ThP2 (P21/m)
functional: r²SCAN+rVV10
formation energy: -1.3 eV per atom